Crystal; Space group; Method; Result
Rb3Ca2CuCl9; C2/m; r²SCAN+rVV10; "electron density of states mass 2.8 m_e; effective density of conduction states at 300 K 1.2e+20 per cm³; distance to the next conduction band of its spin 4.36 eV; distance to the conduction bottom of the other spin 4.40 eV; hole mass 7.3 m_e; hole density of states mass 4.9 m_e"
Na3Cd2SbO6; C2/m; r²SCAN; "electron density of states mass 0.32 m_e; effective density of conduction states at 300 K 4.5e+18 per cm³; distance to the next conduction band 3.89 eV; hole mass 4.7 m_e; hole density of states mass 9.4 m_e; effective density of valence states at 300 K 7.3e+20 per cm³"
Mg5TeSe4; P3m1; r²SCAN+rVV10; "electron density of states mass 0.24 m_e; effective density of conduction states at 300 K 3e+18 per cm³; distance to the next conduction band 0.18 eV; hole mass 1.0 m_e; hole density of states mass 1.4 m_e; effective density of valence states at 300 K 4.3e+19 per cm³"
TlCdTeCl; P3m1; r²SCAN+rVV10; "electron density of states mass 0.32 m_e; effective density of conduction states at 300 K 4.6e+18 per cm³; distance to the next conduction band 2.04 eV; hole mass 1.1 m_e; hole density of states mass 2.6 m_e; effective density of valence states at 300 K 1e+20 per cm³"